Q: What does r2SCAN on HSE06 geometries give for the C_{O}-Mg_{Zr} complex in monoclinic zirconium dioxide (charge +1, spin 1/2, on the O site with 3 Zr at a mean 2.09 Å, about C1 symmetry, nucleus: O with 4 Zr at 2.14 to 2.33 Å, 2.62 Å from the atom with the most spin) (remark: this charge is never the stable one; in a test radical the isotropic part was over 25% off the all-electron value)?
A: The ¹⁷O Fermi contact term is -10.5 MHz and the anisotropic ¹⁷O hyperfine coupling constant b (A∥ = a + 2b) is -2.11 MHz.

Task: estimate the DD-PBE0 on HSE06 geometries result for La on Hf's site next to W on Hf's site in monoclinic HfO2 (P21/c) (charge -1, spin 1, about C1 symmetry, nucleus: O with 2 Hf at 2.05 to 2.09 Å and 1 W at 2.08 Å, 2.08 Å from the atom with the most spin).
Answer: ¹⁷O Fermi contact term 2.29 MHz, anisotropic ¹⁷O hyperfine coupling constant b (A∥ = a + 2b) -2.61 MHz, CQ(¹⁷O) -3.03 MHz and net spin within the atom's Voronoi cell 0.078 electrons

Q: What does PBEsol on HSE06 geometries give for the Zn_{Al}-H_{i} complex in alpha-aluminum oxide (R-3c) (charge +2, spin 1, about C1 symmetry, nucleus: O with 3 Al at 1.88 to 2.00 Å, 2.72 Å from the atom with the most spin)?
A: The ¹⁷O Fermi contact term is -13.1 MHz, the anisotropic ¹⁷O hyperfine coupling constant b (A∥ = a + 2b) is -43.6 MHz, the CQ(¹⁷O) is -7.91 MHz and the net spin within the atom's Voronoi cell is 0.572 electrons.

Q: What does PBEsol on HSE06 geometries give for the F_{O}-La_{Zr} complex in ordered Hf0.5Zr0.5O2 (Pc) (polar orthorhombic phase, Hf and Zr in alternate (001) planes, charge +1, spin 1/2, on the O site with 2 Hf and 1 Zr at a mean 2.11 Å, about C1 symmetry, nucleus: O with 2 Zr at 2.03 to 2.18 Å and 1 Hf at 2.14 Å, 4.55 Å from the atom with the most spin) (remark: a lower, rearranged state exists)?
A: The ¹⁷O Fermi contact term is -1.74 MHz, the anisotropic ¹⁷O hyperfine coupling constant b (A∥ = a + 2b) is -5.11 MHz, the CQ(¹⁷O) is 0.97 MHz and the net spin within the atom's Voronoi cell is 0.032 electrons.